clean Mo(110), full inhibitor layer of FC6H4NH2 (bound by FC6H4NH2 → C6H5NF* + ½ H2), 1.54 nm² cell, 2.6 molecules per nm²; optB88-vdW//r2SCAN+rVV10 (remark: r2SCAN+rVV10 missed its lab check on layers' densities and losses; the full layer is bonded otherwise than a lone molecule); mean reaction energy per molecule -2.33 eV; reaction energy of putting back the most weakly held molecule -1.74 eV
amorphous SiO2 with 4.1 OH per nm², full inhibitor layer of CF3C2H4SH (bound by CF3C2H4SH + OH* → C3H4SF3* + H2O), 1.45 nm² cell, 3.4 molecules per nm²; ωB97M-V//r2SCAN+rVV10 (remark: r2SCAN+rVV10 missed its lab check on layers' densities and losses; one patch of a glass that a learned potential made; the full layer is unfavourable at 200 °C and 100 Pa; the slab has a lower form; this layer may not form); mean reaction energy per molecule 0.38 eV; reaction energy of putting back the most weakly held molecule 0.40 eV
clean Ru(0001), full inhibitor layer of 1-hexyne (bound by BuCCH → C6H9* + ½ H2), 1.57 nm² cell, 6.3 molecules per nm²; optB88-vdW//r2SCAN+rVV10 (remark: r2SCAN+rVV10 missed its lab check on layers' densities and losses); mean reaction energy per molecule -2.31 eV; reaction energy of putting back the most weakly held molecule -1.79 eV